compound  space group  system  functional  remark  result
a-InGaZnO4 with OH coverage of 6.9 nm⁻²  -  Zr atom (bonded to 3 N and 5 C, and to O of the surface) of intact adsorbed ZrCp(NMe2)3, coverage 0.86 per nm²  HSE06 ΔSCF on r²SCAN+rVV10 geometries  its lab check passed, but had no case like this; one small patch, and a learned potential made the glass; the surface is metastable, as it has a lower form; its calibration, in a metal, may not carry over; at best metastable, as a reacted form is lower; less sure for a transition metal in a compound  Zr 3d5/2 XPS peak position on a binding-energy scale zeroed at the adsorbate-free surface's vacuum level and calibrated with one measured line 186.57 eV
product complex of the gas-phase reaction Zr(N(CH3)2)4 + cyclo[NHSiH2NHSiH2] → Zr(cyclo[NSiH2NHSiH2])(N(CH3)2)3 + HN(CH3)2  -  singlet; second reactant: a molecular model of a silazane ring of two Si; surface modeled: silicon nitride  PBE0-D3(BJ)//ωB97X-D3(BJ)  not checked against measurements; a structure keeps a stray imaginary mode  enthalpy relative to the separated reactants at 298 K -96.8 kJ/mol
S-doped GaN (P63mc, 2.78% of N sites substituted, 1.2×10²¹ cm⁻³)  -  periodic array of neutral dopants, at the undoped r2SCAN lattice, no spin-orbit coupling  LAK on r²SCAN geometries  the same calculation in HSE06 missed its lab check  EF relative to the VB edge 4.007 eV; optical band gap widening 1.492 eV; electron optical mass 0.465 m_0; Drude plasma frequency 1.90 eV
zirconium(IV) oxide  P42/nmc, no. 137  Mg at an interstitial site  HSE06  a lower state may be missing; this method missed its lab check on levels  emission FWHM at 300 K for hole capture in charge state +1 0.67 eV
CH3NH* → CH3* + NH* on Al/Rh-terminated RhAl(110)  -  -  harmonic transition-state theory on rev-vdW-DF2  this method missed its lab check on barriers  log10 of the forward rate constant in s⁻¹ at 200 °C -3.3; log10 of the forward rate constant in s⁻¹ at 300 °C -0.4; log10 of the forward rate constant in s⁻¹ at 400 °C 1.6; 300 °C reverse rate constant per site at unit coverages, log10(k/s⁻¹) -2.9
alpha-aluminum(III) oxide  R-3c, no. 167  O self-interstitial next to the O self-interstitial, in its lowest form at each charge  HSE06  the supercell may bias an open shell's anisotropy; a charge isn't stable at this strain; not checked against measurements  ε(+2/+1) − E_VBM at -2% biaxial (001) strain 0.794 eV
amorphous gallium zinc oxide with an atomic Ga:Zn ratio of 1:2  -  O atom (neighbours Ga at 1.86 Å (which has 4 O), Zn at 2.02 Å (4 O), Zn at 2.12 Å (4 O), Ga at 2.17 Å (4 O); 2.31 Å from the defect) at interstitial H (charge -1; as H on metal; nearest metals Ga at 1.6 Å, Zn at 1.8 Å, Zn at 2.8 Å, Ga at 2.9 Å and Ga at 2.9 Å)  LAK on r²SCAN geometries  such values missed their lab check; a learned potential made the glass; usually not the lowest form at this charge  ¹⁷O C_Q 1.23 MHz; EFG tensor asymmetry 0.12
gas-phase reaction Rh(C2H4)2Cp → Rh(C2H4)Cp + C2H4  -  -  a collision-limit estimate on ωB97M-V//PBE0-D3(BJ) with Lindemann falloff  not checked against measurements  log10 of an upper bound on the rate constant in s⁻¹ at 300 °C, in 100 Pa of N2 3.8
rutile tin(IV) oxide  -  Pt on the Sn site, neutral, 1e20 defects/cm³, 300 K, relaxation-time approximation  HSE06 (partly with r²SCAN force constants) + T-matrix and Boltzmann transport  the same calculation in r2SCAN missed its lab check  upper cutoff frequency for 50% of the cumulative phonon thermal conductivity 2.9 THz; cutoff phonon mean free path for 50% accumulation of κ_lat 80 nm
CoSi2 growth by thermal ALD from cobalt N,N'-dimethylacetamidinate, Co(Me-amd)2, and then Si3H8 on silicon-terminated CoSi2(111)  -  doses: 10 Pa for 2 s then 100 Pa for 10 s, with 5 s purges, Me-amd: N,N'-dimethylacetamidinate  a mean-field microkinetic model on rev-vdW-DF2 (worse than guessing on published processes)  this model missed its lab check; growth from the precursor alone may be false; the precursor already loosens a ligand as it lands; the model has no sink for the precursor's carbon, so any that stays limits growth; unlimited, CVD-like growth from an endless supply of gas, with solid C favoured; the amount may depend on the film's assumed reach  net Co loading per cycle at T = 400 °C 120 atoms/nm²; net Si loading per cycle at T = 400 °C 240 atoms/nm²
3.5 O/nm² at the interface of two hcp Ru(10-10) crystals  -  listed from the bottom up, close-packed rows parallel  RPBE  the same calculation in r2SCAN missed its lab check; an idealized interface  W_sep,min 4.02 J/m2
amorphous Si3N4 surface with 4.3 NH2 nm⁻² and 4.3 NH nm⁻²  -  reaction N-H* + HfCp2Cl2 → N-Hf(C5H5)2Cl* + HCl (HfCp2Cl2 = dichlorobis(cyclopentadienyl)hafnium), 1.16 nm² cell  rev-vdW-DF2//r²SCAN+rVV10  not checked against measurements; its edge-sharing tetrahedra may be unusually reactive; one patch of a glass that a learned potential made; the adsorbed by-product has given its proton to another atom; the slab has a lower form  reaction energy from the separated reactants to the adsorbed products -0.74 eV; energy required to desorb the gaseous product 1.27 eV
B3 aluminium arsenide  -  Pd on the Al site, in the growth that favours it most, with chemical potentials relative to the elements of -0.75 eV for Pd and -1.11 eV for Al  r²SCAN with HSE06 band edges  not checked against measurements  E_f(q = +1, EF = E_VBM) 1.82 eV; E_f(q = 0, EF = E_VBM) 2.43 eV; E_f(q = -1, EF = E_VBM) 3.38 eV; E_f(q = -2, EF = E_VBM) 5.20 eV; formation energy (EF = Eg/2) 2.33 eV
hydrogenated amorphous silicon (a-Si:H) containing 10% hydrogen (H12Si108 supercell)  -  reaction Si-H + H2O → Si-OH + H2 of one molecule with one Si-H bond, at one 1.5 Å bond picked for a low transition state, with the attacked Si bonded to H at 1.50, Si at 2.30, Si at 2.32 and Si at 2.32 Å, and the leaving H to 1 Si  r²SCAN on r²SCAN+rVV10 geometries  barely checked against measurements; a learned potential made the glass; probably about 0.2 eV too low, to judge by coupled cluster on molecules  ΔE‡ relative to the molecule's lowest minimum beside the bond 1.63 eV
gaseous SiCpMe  -  name: (cyclopentadienyl)(methyl)silicon  ωB97M-V//ωB97X-D3(BJ)  not checked against measurements  vertical ionization potential 8.00 eV; IP_ad 7.12 eV; adiabatic EA with rearrangement of the anion 0.19 eV; E(neutral) − E(anion) at the rearranged anion geometry 0.81 eV
pristine C54-TiSi2(001)  -  reaction [C4H9S]* + MoCl5 → Cl* + [C4H9S]MoCl4 at a full inhibitor layer of butanethiol (bound by BuSH → C4H9S* + H*; 5.1 per nm²), 1.57 nm² cell  rev-vdW-DF2//r²SCAN+rVV10  not checked against measurements; from a constrained structure, not a true saddle; other bonds change too; the adsorbed precursor is ionized, so this holds only at about one per cell; the slab has a lower form  activation barrier relative to the adsorbed state 1.55 eV